Simulation summary

Calculations on the (110) surface of TbCoC [P4$_{2}$/mmc, #131] with r2SCAN yield an E$_{vac}$ − E$_{F}$ of 3.26 eV.

Calculations on Hf36C [P-3m1] (no spin) with r2SCAN yield a theoretical bandgap energy of 0.00 eV.